DFT results

Li2CaHgCl6 (space group R3) was studied in HSE, where its theoretical bandgap equals 4.16 eV.
Within r²SCAN, ScNb3Sn2C2 (space group P3m1) is found to have an electric field gradient V_zz at Sc of 1.77 ×10²¹ V/m², a quadrupole asymmetry parameter for scandium of 0.00, a Sc quadrupolar coupling constant C_Q (absolute value) of 9.41 MHz and a max. NQR freq. (Sc) of 2.02 MHz.
YScMgIn (space group F-43m) was studied in r²SCAN, where its shortest Sc–Mg bond length equals 3.17 Å, its shortest Y–In bond length equals 3.17 Å and its shortest Y–Mg bond length equals 3.17 Å.
Within r²SCAN, Fe3RhAs4 (space group Pm) is found to have a largest local spin moment inside an integration sphere of 2.40 μB.